The reaction O-H* + MoO2Cl2 → O-MoO2Cl* + HCl at a full inhibitor layer of 3-hexyne (bound by hexyne + H* → C6H11*; 2.5 per nm²), less one molecule per cell, on a-HfO2 (6.7 OH/nm²) (lateral cell area 1.19 nm², under 10 Pa of gas) was studied in transition-state theory on r2SCAN+rVV10 (remark: not checked against measurements; one patch of a glass that a learned potential made; with estimated vibrations), where its Arrhenius-form activation energy for release of the gaseous product from the surface at 400 °C equals 0.48 eV, its log10 A (s⁻¹) for desorption of the gaseous product at 400 °C equals 15.7 and its common logarithm of k_des in s⁻¹ for the volatile product at 400 °C equals 12.1.